DFT results

1. gas-phase reaction RuF4 → RuF3 + F: a collision-limit estimate on ωB97M-V//PBE0-D3(BJ) with Lindemann falloff (remark: not checked against measurements) log10(k_max / s⁻¹) at 300 °C in 100 Pa N2, with k_max an upper bound on the rate constant -13.8
2. gas-phase reaction Co(EtCp)2 → Co + [CH3][CH2][C]1[CH][CH][CH]([CH]2[CH][CH][CH][C]2[CH2][CH3])[CH]1: transition-state theory on ωB97M-V//PBE0-D3(BJ) with Lindemann falloff (remark: this method missed its lab check on main-group rates; the saddle lies below the separated products; spin-contaminated; a ground state's spin is unsure; a bond opens before this saddle, over an unknown barrier; the products need a change of spin) log10(k_max / s⁻¹) at 300 °C in 100 Pa N2, with k_max an upper bound on the rate constant -16.8
3. gas-phase reaction Al(CH3CH(CH3)O)I2 → Al(CH3CHO)I2 + CH3: a collision-limit estimate on PBE0-D3(BJ) with Lindemann falloff (remark: not checked against measurements) log10(k_max / s⁻¹) at 300 °C in 100 Pa N2, with k_max an upper bound on the rate constant -12.5
4. gas-phase reaction Al(CH2CHCH2)(N(CH3)2)2 → Al(CH2CHCH2)(N(CH3)2) + N(CH3)2: a collision-limit estimate on r2SCAN-D4//PBE0-D3(BJ) with Lindemann falloff (remark: not checked against measurements) log10(k_max / s⁻¹) at 300 °C in 100 Pa N2, with k_max an upper bound on the rate constant -11.2
5. the gas-phase reaction CH3NHCHCH2 → CH3NCHCH2 + H: a collision-limit estimate on PBE0-D3(BJ) with Lindemann falloff (remark: not checked against measurements) log10(k_max / s⁻¹) at 300 °C in 100 Pa N2, with k_max an upper bound on the rate constant -15.0
6. gas-phase reaction Al(CH3CH(CH2)CH3)2F → Al(CH3CH(CH2)CH3)2 + F: a collision-limit estimate on ωB97M(2)//PBE0-D3(BJ) with Lindemann falloff (remark: not checked against measurements) log10(k_max / s⁻¹) at 300 °C in 100 Pa N2, with k_max an upper bound on the rate constant -43.3
7. gas-phase reaction Ru(cymene)(tmm) → Ru(tmm) + cymene, cymene: p-cymene, tmm: trimethylenemethane: a collision-limit estimate on ωB97M-V//PBE0-D3(BJ) with Lindemann falloff (remark: not checked against measurements; unsure, as CCSD(T) disagrees) log10(k_max / s⁻¹) at 300 °C in 100 Pa N2, with k_max an upper bound on the rate constant -6.8
8. gas-phase reaction SiH3CH3 → CH3 + SiH3: a collision-limit estimate on ωB97M-V//PBE0-D3(BJ) with Lindemann falloff (remark: not checked against measurements) log10(k_max / s⁻¹) at 300 °C in 100 Pa N2, with k_max an upper bound on the rate constant -16.5